formula & symmetry & case & theory & cell volume per atom [Å³ per atom] \\
\hline
tetragonal ordered Ga$_{0.6}$Al$_{0.4}$Bi & I$\bar{4}$m2, no. 119 & - & vdW-DF2 & 36.7 \\
monoclinic CrAu$_{4}$ & C2/m, no. 12 & +3% isotropic strain within the (001) plane & HSE06 & 17.7 \\
cubic ordered Ca$_{3}$In$_{0.5}$Ga$_{0.5}$O & Fm$\bar{3}$m, no. 225 & - & MACE-MPA-0 (machine-learned potential) & 23.0 \\
ScCoAl2 & P4/mmm & - & PBEsol & 15.0 \\